DFT results

At the r2SCAN level, GaHf₂Si₃ in No. 166 shows a volume per atom of 15.5 Å³ per atom.
At the PBEsol level, InAg₂Ti in No. 10 shows a volume per atom of 17.8 Å³ per atom.